formula; space group; method; extinction coefficient k of the film at 193 nm; film refractive index at 193 nm; thickness needed to block 193 nm light to OD 3 [nm]
Zr2Pd; Cmcm, orthorhombic; r²SCAN, with independent particles; 2.23; 1.16; 50
Zr3Co8Cu; R3m; r²SCAN, with independent particles; 2.24; 1.15; 50